Computed values

PdYAs (space group P31m, trigonal), neutral yttrium vacancy, 27-atom supercell, elemental reference states / r²SCAN+D3(BJ)-ATM / ΔEf: 4.05 eV
Mo5V3N8 (space group P2/m, monoclinic), neutral molybdenum vacancy (site 1 of 4), 32-atom supercell, elemental reference states / rMS-RPBEl (remark: doubtful: it includes the strain energy of another functional's geometry) / ΔEf: 2.66 eV